Simulation summary

Formula  Symmetry  System  Functional  Energy of cleavage [J/m^2]
NbS₂  P6₃/mmc  freestanding sheet, 1 ML  PBE+D3(BJ)  0.6